Formula & Symmetry & Functional & Enthalpy of formation [eV per atom] \\
\hline
BeZnGe₂N₄ & #39 & PET-OMAD-S (machine-learned potential) & -0.5 \\